Calculated properties

molybdenum phosphide (space group No. 187), W_i migration / DFT-r2SCAN (remark: not checked against measurements) / true interstitial energy above the ground-state configuration on a host lattice site 0.18 eV